Calculated properties

crystal, symmetry, functional, result
Hg₃(SeO₄)(TeO₃)₂, P2₁, r2SCAN+rVV10, mean electron effective mass 1.10 electron masses
ZnBeS₂, Pna2₁, r²SCAN, bulk over shear modulus 1.77; longitudinal sound speed 6.69 km/s; transverse sound speed 3.80 km/s; mean sound speed 4.22 km/s; Debye temperature 491 K; minimum lattice thermal conductivity 1.2 W/(m K)
LuPd₅As, P4/mmm, r²SCAN, interband ε2 (0.5 eV) 11; interband ε2 (0.75 eV) 14; interband ε2 (1 eV) 19; interband ε2 (1.25 eV) 27; interband ε2 (1.5 eV) 38; interband ε2 (2 eV) 30
YNiZn₂, Cmcm, r²SCAN, unscreened plasma energy of free electrons 4.40 eV; least unscreened plasma energy over polarisations 3.43 eV; lowest plasmon 13.70 eV; sunlight absorbed by an opaque piece 38 %; daylight through a 10 nm film 22 %; width of hyperbolic range 0.00 eV
Zn₂(SeO₄)(TeO₃), P2₁, r²SCAN, mean electron effective mass 1.40 electron masses
NaHgCl₃, Pnma, r2SCAN+rVV10 shifted to the HSE06 gap, refractive index at 589 nm (along a) 1.81; refractive index at 589 nm (along b) 1.77; refractive index at 589 nm (along c) 1.95
ZrMnRh₄Zn₂, P4/mmm, r²SCAN, shear modulus 75.1 GPa; Young's modulus 199 GPa; Poisson ratio 0.32; density 9.90 g/cm³; hydrostatic bulk modulus 187 GPa; universal anisotropy index 0.68
LiTl₃Te₂, Ibam, r2SCAN+rVV10, mean Bader charge (Li) 0.88 e; mean Bader charge (Tl) 0.37 e; mean Bader charge (Te) -1.00 e
Tl₅TaSe₆, C2/m, r2SCAN+rVV10, resistivity times mean free path along worst axis 76.6 ×10⁻¹⁶ Ω m²
MgIn₈, I4/mmm, r²SCAN, shear modulus 5.9 GPa; Young's modulus 16.8 GPa; Poisson ratio 0.44; density 6.86 g/cm³; hydrostatic bulk modulus 44.0 GPa; universal anisotropy index 0.20
ScCoSb, F-43m, r²SCAN, elastic constant (C11) 182 GPa; elastic constant (C12) 49.8 GPa; elastic constant (C44) 57.9 GPa
La8CoAg2, C2/m, r²SCAN, formation energy -0.09 eV per atom